Computed values

Compound & System & Theory & Remark & Perpendicular height above the outermost heavy atom of the adsorbate-free substrate [angstrom] \\
\hline
clean Cu(111) surface & N atom (bonded to 2 C and Hf; N-C 1.45 to 1.46 Å, N-Hf 2.06 Å) of intact adsorbed Hf(NEtMe)4, coverage 0.67 per nm² & r2SCAN+rVV10 & - & 4.9 \\
clean NiAl(110) slab & N atom (in a molecule with no bond to the surface; bonded to 2 C and Ta; N-C 1.45 Å, N-Ta 1.97 Å) of intact adsorbed Ta(NMe2)5, coverage 1.08 per nm² & r2SCAN+rVV10 & - & 6.9 \\
hydroxyl-covered monoclinic HfO2(001) with a bridging OH density of 7.6 × 10¹⁴ cm⁻² & C atom (bonded to 3 F and C; C-F 1.33 to 1.37 Å, C-C 1.53 Å) of intact adsorbed hexafluoroacetylacetone (enol), coverage 0.95 per nm² & r2SCAN+rVV10 & at best metastable, as a reacted form is lower & 2.6 \\
clean AlN(10-10) slab & F atom (in C4F3; bonded to C; F-C 1.30 Å) of reacted hexafluorobutadiene (split into 3 × F (on Al) and C4F3 (on Al and N)), coverage 1.08 per nm² & r2SCAN+rVV10 & other products may be lower & 2.4 \\